rev-vdW-DF2 predicts that the decomposition of adsorbed Ir(CH2CHCH2)(CO)3 to adsorbed Ir(CH2CHCH2)(CO)2 and CO over the iridium (111) surface with 5.6 preadsorbed CO per square nanometer (1.61 nm² of surface per periodic cell) (remark: this method missed its lab check on clean surfaces' barriers; the barrier may be far too high, as the path may not begin at the reactant's lowest pose; the clean surface's value is doubtful; it binds differently on the clean surface) has a coverage-induced shift of the transition-state energy from its clean-surface value, both relative to the gas phase of 1.48 eV.

r²SCAN+rVV10//rev-vdW-DF2 predicts that (CH3)2NNH2(ads) → CH3N(CH2)NH2(ads) + H(ads) on Ru(0001) with 1.3 nm⁻² of preadsorbed 1,5-cyclooctadiene (1.59 nm² cell, cod: 1,5-cyclooctadiene) (remark: the same calculation in rev-vdW-DF2 missed its lab check on clean surfaces' barriers; the clean surface's cell may differ in width) has a coverage-induced shift of the transition-state energy from its clean-surface value, both relative to the gas phase of 0.52 eV.

optB88-vdW//rev-vdW-DF2 gives the formation of Rh(CO)2* and CH2CHCH2* from Rh(CH2CHCH2)(CO)2* on rhodium (211) precovered with NH at an areal density of 7.5 × 10¹⁴ cm⁻² (1.07 nm² of surface per periodic cell) (remark: the same calculation in rev-vdW-DF2 missed its lab check on clean surfaces' barriers; the layer rearranges into a higher form than its reference, and a lower one may exist; the clean surface's value is doubtful) a coverage-induced shift of the transition-state energy from its clean-surface value, both relative to the gas phase of 2.47 eV.

optB88-vdW//rev-vdW-DF2 predicts that CH3CH(CH3)OH* dissociation to CH3CH(CH2)OH* and H* on the Mo(110) surface with 2.3 preadsorbed EtCp ligands per nm² (1.75 nm² of surface per periodic cell) (remark: the same calculation in rev-vdW-DF2 missed its lab check on clean surfaces' barriers; the clean surface's cell may differ in width) has a coverage-induced shift of the transition-state energy from its clean-surface value, both relative to the gas phase of 0.65 eV.